Computed values

* β-silicon nitride, vacancy on the Si sublattice, charge 0, spin 1, about Cs symmetry, nucleus: N with 3 Si at 1.74 Å, 2.79 Å from the atom with the most spin, mean of 2 alike: r2SCAN on HSE06 geometries (remark: in a test radical the isotropic part was over 25% off the all-electron value) ¹⁴N isotropic hyperfine coupling constant 2.30 MHz, axial part b of the ¹⁴N hyperfine interaction (A∥ = a_iso + 2b) 1.04 MHz